DFT results

When Mn3O4 in I41/amd (on the r2SCAN+U structure) is calculated with DFT-HSE06, the calculated band gap is 2.8 eV.
When Cs2Hg6S7 in P42nm is calculated with RPBE, the lattice constant a is 14.718 Å and the lattice constant c is 4.352 Å. Experimentally, it has a = 13.958, c = 4.159 Å (tetragonal).